Computed values

Crystal	Symmetry	System	Functional	Nuclear quadrupole coupling constant (NQCC) of gallium-69 [MHz]	Voronoi spin population of the atom [electrons]
wurtzite GaN	P63mc	Ga on N's site, charge 0, spin 1, about C3v symmetry, nucleus: Ga with 4 N at 1.93 to 1.96 Å, 4.98 Å from the atom with the most spin, mean of 6 alike	DD-PBE0 on HSE06 geometries	-5.75	0.009